compound & space group & functional & result \\
\hline
NiIrSn₂ & Pnnm, No. 58 & r2SCAN & states at Fermi level with spin-orbit coupling 0.42 per eV per atom \\
Zr4PdSn & P4/mcc & r2SCAN & states at Fermi level with spin-orbit coupling 0.97 per eV per atom \\
Zn₂SnAs₃ & Cc, No. 9 & r2SCAN+rVV10 & states at Fermi level with spin-orbit coupling 0.35 per eV per atom \\
Sc₈IrAl₂ & Immm, No. 71 & r2SCAN & states at Fermi level with spin-orbit coupling 0.79 per eV per atom; cohesive energy with spin-orbit coupling 4.56 eV/atom \\